We ran LAK on r²SCAN geometries on a Ga atom (bonded to 4 O; to 5 O without the defect; 2.40 Å from the defect) at an O vacancy (charge 0; the missing O was bonded to 1 In and 2 Ga; nearest metals Ga at 1.7 Å, In at 1.8 Å, Ga at 2.4 Å, Ga at 3.4 Å and Ga at 3.4 Å) in In-Ga-O in the amorphous phase (In:Ga at. ratio 1:2) (remark: such values missed their lab check; a learned potential made the glass; it may ionize in a larger cell; the sign means little, as η is near 1) and found that its ⁷¹Ga quadrupole coupling constant (C_Q) is -23.8 MHz.
When a Ga atom (bonded to 5 O; 3.18 Å from the defect) at interstitial H (charge -1; as a hydroxyl; nearest metals Zn at 2.6 Å, Zn at 2.6 Å, Zn at 2.6 Å, Ga at 2.6 Å and Zn at 2.8 Å) in amorphous multicomponent oxide with In, Ga and Zn cations in a mole ratio of 1:3:6 is calculated with LAK on r²SCAN geometries (remark: such values missed their lab check; a learned potential made the glass; it may ionize in a larger cell; metals trap two of the electrons, and in HSE06 such forms are almost never as stable as charge +1; includes a lasting rearrangement of the glass), the ⁷¹Ga quadrupole coupling constant (C_Q) is -26.1 MHz.
When a Ga atom (bonded to 5 O; 3.16 Å from the defect) at interstitial H (charge -1; as H on metal; nearest metals Ga at 1.6 Å, Ga at 2.7 Å, Ga at 3.2 Å, Ga at 3.2 Å and Zn at 3.4 Å) in amorphous Ga-Zn oxide (Ga:Zn = 5:1) is calculated with LAK on r²SCAN geometries (remark: such values missed their lab check; a learned potential made the glass; usually not the lowest form at this charge; includes a lasting rearrangement of the glass), the ⁷¹Ga quadrupole coupling constant (C_Q) is -15.6 MHz.
When a Ga atom (bonded to 4 O at 1.81 to 1.86 Å) in amorphous Ga-Zn oxide (Ga:Zn = 1:2) (defect-free, quenched sample 4) is calculated with r2SCAN (remark: such values missed their lab check; a learned potential made the glass), the ⁷¹Ga quadrupole coupling constant (C_Q) is 12.2 MHz and the η (EFG) is 0.47.
When a Ga atom (bonded to 4 O at 1.78 to 1.88 Å) in In-Ga-O in the amorphous phase (In:Ga at. ratio 1:5) (quenched sample no. 6, free of defects) is calculated with HSE06 on r²SCAN geometries (remark: such values missed their lab check; a learned potential made the glass), the ⁷¹Ga quadrupole coupling constant (C_Q) is -16.8 MHz.
When a Ga atom (bonded to 5 O; to 4 O without the defect; 3.96 Å from the defect) at an O vacancy (charge 0; the missing O was bonded to 2 Ga and 1 Zn; nearest metals Ga at 1.5 Å, Ga at 1.7 Å, Zn at 2.5 Å, Ga at 3.5 Å and Ga at 3.8 Å) in Ga-Zn-O in the amorphous phase (Ga:Zn at. ratio 1:1) is calculated with LAK on r²SCAN geometries (remark: such values missed their lab check; a learned potential made the glass), the ⁷¹Ga quadrupole coupling constant (C_Q) is 23.0 MHz.
When a Ga atom (bonded to 5 O at 1.85 to 2.10 Å) in amorphous multicomponent oxide with In, Ga and Zn cations in a mole ratio of 1:4:1 (quenched sample no. 4, free of defects) is calculated with r2SCAN (remark: such values missed their lab check; a learned potential made the glass), the ⁷¹Ga quadrupole coupling constant (C_Q) is -18.3 MHz and the η (EFG) is 0.26.
When a Ga atom (bonded to 4 O; 2.87 Å from the defect) at an O vacancy with one H 2.9 Å away (charge -1; as H on metal; the missing O was bonded to 2 In, 1 Ga and 1 Zn; the metals nearest to the vacant site are Ga at 1.6 Å, In at 1.9 Å, Zn at 2.3 Å, In at 2.3 Å and Zn at 3.0 Å) in amorphous multicomponent oxide with In, Ga and Zn cations in a mole ratio of 2:1:1 is calculated with r2SCAN (remark: such values missed their lab check; a learned potential made the glass; it may ionize in a larger cell; metals trap two of the electrons, and in HSE06 such forms are almost never as stable as charge +1; the sign means little, as η is near 1), the ⁷¹Ga quadrupole coupling constant (C_Q) is -15.5 MHz and the η (EFG) is 0.95.
We ran r2SCAN on a Ga atom (bonded to 5 O; 3.73 Å from the defect) at an O vacancy holding one H (charge +1; as H on metal; the missing O was bonded to 3 Ga; nearest metals Ga at 1.7 Å, Ga at 1.9 Å, Ga at 2.3 Å, Ga at 3.0 Å and Ga at 3.7 Å) in amorphous Ga2O3 (remark: such values missed their lab check; a learned potential made the glass) and found that its ⁷¹Ga quadrupole coupling constant (C_Q) is 17.9 MHz and its η (EFG) is 0.55.
When a Ga atom (bonded to 4 O; 2.71 Å from the defect) at interstitial H (charge -1; as a hydroxyl; nearest metals Ga at 2.5 Å, Zn at 2.5 Å, Ga at 2.5 Å, Ga at 2.7 Å and Ga at 2.8 Å) in amorphous Ga-Zn oxide (Ga:Zn = 2:1) is calculated with LAK on r²SCAN geometries (remark: such values missed their lab check; a learned potential made the glass; metals trap two of the electrons), the ⁷¹Ga quadrupole coupling constant (C_Q) is -13.7 MHz.
We ran LAK on r²SCAN geometries on a Ga atom (neighbours O at 1.81, 1.83 and 1.86 Å; H at 1.64 Å; nearest metal Zn at 2.88 Å; 1.64 Å from the defect) at an O vacancy holding two H (charge +2; as one H on metal and a hydroxyl; the missing O was bonded to 1 Ga and 3 Zn; nearest metals Ga at 1.7 Å, Zn at 2.1 Å, Zn at 2.1 Å, Zn at 2.3 Å and Zn at 3.4 Å) in amorphous Ga-Zn oxide (Ga:Zn = 1:5) (remark: such values missed their lab check; a learned potential made the glass) and found that its ⁷¹Ga quadrupole coupling constant (C_Q) is 10.5 MHz and its η (EFG) is 0.38.
We ran r2SCAN on a Ga atom (bonded to 5 O at 1.82 to 2.02 Å) in In-Ga-O in the amorphous phase (In:Ga at. ratio 3:1) (quenched sample no. 8, free of defects) (remark: such values missed their lab check; a learned potential made the glass; the sign means little, as η is near 1) and found that its ⁷¹Ga quadrupole coupling constant (C_Q) is 5.1 MHz and its η (EFG) is 0.95.
When a Ga atom (bonded to 4 O; 3.10 Å from the defect) at an O vacancy holding one H (charge -1; as H on metal; the missing O was bonded to 1 In, 1 Ga and 1 Zn; nearest metals Zn at 1.7 Å, In at 1.9 Å, Ga at 2.3 Å, Ga at 2.6 Å and Ga at 3.1 Å) in amorphous InGaZnO4 is calculated with LAK on r²SCAN geometries (remark: such values missed their lab check; a learned potential made the glass; it may ionize in a larger cell; metals trap two of the electrons, and in HSE06 such forms are almost never as stable as charge +1), the ⁷¹Ga quadrupole coupling constant (C_Q) is -13.1 MHz.
When a Ga atom (bonded to 5 O at 1.87 to 2.04 Å) in In-Ga-O in the amorphous phase (In:Ga at. ratio 2:1) (quenched sample no. 5, free of defects) is calculated with HSE06 on r²SCAN geometries (remark: such values missed their lab check; a learned potential made the glass), the ⁷¹Ga quadrupole coupling constant (C_Q) is 17.0 MHz.
We ran r2SCAN on a Ga atom (bonded to 5 O at 1.82 to 2.17 Å) in amorphous In-Ga oxide (In:Ga = 1:1) (defect-free, quenched sample 5) (remark: such values missed their lab check; a learned potential made the glass) and found that its ⁷¹Ga quadrupole coupling constant (C_Q) is -31.5 MHz and its η (EFG) is 0.67.
We ran HSE06 on r²SCAN geometries on a Ga atom (bonded to 4 O at 1.83 to 1.88 Å) in amorphous In-Ga-Zn oxide (In:Ga:Zn = 1:3:2) (defect-free, quenched sample 6) (remark: such values missed their lab check; a learned potential made the glass) and found that its ⁷¹Ga quadrupole coupling constant (C_Q) is -18.4 MHz.